## CuDyPb (F$\bar{4}$3m)
GGA-PBEsol results
bulk modulus: 66 GPa

## CaN$_{2}$Ti (Pmmn)
GGA-PBEsol results
bulk modulus: 129 GPa

## ordered Sc$_{0.25}$In$_{0.25}$Al$_{0.5}$N (P3m1)
PET-OMat-S (machine-learned potential) results
bulk modulus: 152 GPa

## Al$_{2}$MgO$_{6}$Sn (P$\bar{3}$m1)
SevenNet-0 (machine-learned potential) results
bulk modulus: 60 GPa

## WAu4 (R-3m)
GGA-PBEsol results
bulk modulus: 200 GPa

## Sc5In3 (P63/mcm)
MACE-MPA-0 (machine-learned potential) results
bulk modulus: 63 GPa

## CdPbHg4Se2Te4 (C2)
MACE-MPA-0+D3(BJ) (machine-learned potential) results
remark: doubtful: it relaxed to a cell whose proportions differ from the given one's by over 8%
bulk modulus: 22 GPa

## Al$_{4}$IrRh$_{3}$ (P4/mmm)
GGA-PBEsol results
bulk modulus: 221 GPa